DFT results

When Br on N's site in h-BN (space group P63/mmc) is calculated with HSE06, the distance from the Br atom to its nearest neighbour, B (charge +2) is 1.99 Å, the displacement of the Br atom from the lattice site (charge +2) is 0.99 Å, the distance from the Br atom to its nearest neighbour, B (charge +1) is 1.99 Å, the displacement of the Br atom from the lattice site (charge +1) is 1.14 Å, the distance from the Br atom to its nearest neighbour, B (charge 0) is 2.04 Å and the displacement of the Br atom from the lattice site (charge 0) is 1.38 Å.